Simulation summary

r²SCAN predicts that the F-decorated Σ3(112)/[1-10] STGB in fcc-Al (replacing Al, 2.56 solute atoms per nm²) has a shortest F-Al distance of 1.85 Å and an expansion normal to the boundary, relative to the clean one of -0.09 Å.